HSE06 predicts that GaInMo2O8 [Imm2] has a formation enthalpy of -1.76 eV per atom.